a calculation of effective masses (r2SCAN on HSE06's structure, without spin-orbit coupling) gives Sn2OF2 [C2/m] an energy separation between the highest and second-highest valence bands at the VBM k-point of 0.54 eV. a calculation of effective masses (r2SCAN on HSE06's structure, without spin-orbit coupling) predicts that Zn2GaPN4 [Pmn21] has an energy separation between the highest and second-highest valence bands at the VBM k-point of 0.29 eV. a calculation of effective masses (r2SCAN on HSE06's structure, without spin-orbit coupling) predicts that BiAsO3 [P213] has an energy separation between the highest and second-highest valence bands at the VBM k-point of 0.05 eV.